crystal & symmetry & case & method & result \\
\hline
InP (indium phosphide) & F$\bar{4}$3m & primary knock-on indium atom, one simulation of a primary knock-on atom with 4 bonds to phosphorus, 0 K cell of 144 atoms, launched with 11.9 eV roughly 3° off [111] and 3° from head-on toward a bonded neighbor, launch line passing 0.1 Å from the phosphorus atom 2.5 Å ahead & r2SCAN molecular dynamics & instantaneous KE of the primary recoil (t = 834.96 fs) 0.02 eV \\
HfO$_{2}$ (hafnia) & - & primary knock-on oxygen atom, 192-atom monoclinic baddeleyite cell at 0 K, a < b < c setting, β = 99°, one event with 42.8 eV transferred to an atom bound to 4 Hf, knocked approximately 3° away from [100] and 61° away from a bonded neighbour, with the O atom 2.8 Å ahead lying 1.1 Å off the initial line of flight & r2SCAN molecular dynamics & instantaneous KE of the primary recoil (t = 27.44 fs) 15.09 eV; instantaneous KE of the primary recoil (t = 41.25 fs) 8.56 eV; instantaneous KE of the primary recoil (t = 62.71 fs) 1.03 eV; instantaneous KE of the primary recoil (t = 93.6 fs) 0.02 eV; instantaneous KE of the primary recoil (t = 140.85 fs) 0.62 eV; instantaneous KE of the primary recoil (t = 208.33 fs) 0.43 eV \\